At the HSE12s level, AgCu<sub>2</sub>Al<sub>2</sub>In<sub>2</sub> in Amm2, orthorhombic shows a calculated band gap of 0.00 eV.
At the r2SCAN+rVV10 level, a neutral I vacancy in Mn2Cl2BrI in Cm (24-atom cell) shows a net spin moment of the cell of 1 μB and a largest spin moment on one atom of 4.580 μB.
According to r2SCAN+D3(BJ), ScSbS<sub>3</sub> in P2<sub>1</sub>/m, monoclinic has a mean spacing of the layers of 9.068 Å.
At the PBEsol level, BaMgIn<sub>3</sub> in I-4m2, tetragonal shows a volume of 28.5 Å³/atom.
At the rev-vdW-DF2 level, a neutral vacancy on the Se sublattice in BaTeSe<sub>2</sub> in C2/c, monoclinic (32-atom cell, from the pure elements) shows a formation energy of 0.89 eV.
At the mBEEF level, Co replacing Ti in columbite TiO<sub>2</sub> (1 in 8) (remark: doubtful: it includes the strain energy of another functional's geometry) shows a substitution energy of 7.79 eV.
At the BLYP level, P replacing C in TaMoCN in P-3m1, trigonal (1 in 8) shows a density of states within about 0.4 eV of the Fermi level of 0.345 states/eV per atom.
According to WC, MgScHfFe (110) in P4mm, tetragonal (6.5 Å film) (remark: doubtful: it includes the strain energy of another functional's geometry) has a surface energy of 1.57 J/m2.
At the HISS level, PtNi<sub>2</sub>Cu<sub>3</sub> (11-20) in P-6m2, hexagonal (7.7 Å film) shows a calculated band gap of 0.00 eV.
At the MACE-MPA-0 (machine-learned potential) level, a neutral vacancy on the Y sublattice (next to 3 S and 3 Se) in Y<sub>3</sub>SeS<sub>2</sub> in P-3m1, trigonal (24-atom cell, from the pure elements) shows a formation energy of 0.88 eV.
At the MACE-MPA-0 (machine-learned potential) level, ordered CdS<sub>0.4</sub>Se<sub>0.2</sub>Te<sub>0.4</sub> in Cm, monoclinic shows a formation energy of -0.56 eV/atom.
According to r2SCAN, Cu<sub>3</sub>AgAl<sub>4</sub>O<sub>8</sub> in R-3m, rhombohedral has a hole mass (harmonic mean over directions) of 1.065 m_e and an energy of mixing from CuAlO2 and AgAlO2 in the R-3m structure of 12.88 meV/atom.